Calculated properties

transition-state theory on r2SCAN+rVV10 (no better than guessing on published processes) predicts that the initial uptake of tetrakis(tert-butoxo)hafnium with no inhibitor on bare Cu(111) versus amorphous Si3N4 with 4.3 F and 4.3 NH per nm² (precursor at 10 Pa) (remark: this method missed its lab check on sticking probabilities; first steps on ideal surfaces, not a film's selectivity; one patch of a glass that a learned potential made; the slab has a lower form; this approach missed its lab check on selectivity) has a log10 of the uptake rate on Cu(111) over that on fluorinated Si3N4 (150 °C) of 2.6 and a log10 of the uptake rate on Cu(111) over that on fluorinated Si3N4 (250 °C) of 2.9.